DFT results

1. low-density non-crystalline InGaZnO4 (mass density 5.53 g/cm³), O atom (bonded to 1 In and 2 Ga at 1.84 to 2.18 Å), pristine structure from quench run 3: r²SCAN with semicore states (remark: such values missed their lab check; a learned potential made the glass) quadrupole coupling C_Q of ¹⁷O 5.68 MHz